PBEsol predicts that tetragonal LaMg2Ag4 (space group I4/mmm, No. 139) (on the lattice of SrMg2Ag4) (remark: doubtful) has a density of states within about 0.2 eV of the Fermi level of 0.554 states/eV per atom.

PET-OMat-S (machine-learned potential) predicts that trigonal Rh2CuAl2 (space group P3m1, No. 156) has a bulk modulus of 144 GPa.

HSE06 gives L12 Pt3In (space group Pm-3m, No. 221) (+3.6% uniaxial strain along [001], other dimensions held) (remark: without LO-TO splitting) a highest zone-center phonon frequency of 170 cm⁻¹.

SevenNet-0 (machine-learned potential) predicts that trigonal LiZnBiF6 (space group P3, No. 143) has an elastic constant C44 of 26.34 GPa, a Poisson's ratio (Hill average) of 0.223, a longitudinal speed of sound in a polycrystal of 3.020 km/s, a transverse speed of sound in a polycrystal of 1.803 km/s and an elastic Debye temperature of 257.9 K.

RPA@r2SCAN gives cubic IrRhZnGa (space group F-43m, No. 216) a formation energy of -0.54 eV per atom.

optB88-vdW gives NiAs-type AlAs (space group P63/mmc) (+1.2% biaxial strain in the (0001) plane) a density of states within about 0.2 eV of the Fermi level of 0.204 states/eV per atom, a mean Fermi velocity of 6.530 10⁵ m/s, an energy relative to the unstrained cell of 2.025 meV/atom and a mean in-plane stress, positive in tension of 1.548 GPa.

PBEsol predicts that orthorhombic Al2AsBi (space group C222, No. 21) has a volume of 27.0 Å³ per atom.

HSE12s gives tetragonal CaAg5In (space group I-4m2, No. 119) a density of states within about 0.2 eV of the Fermi level of 0.324 states/eV per atom.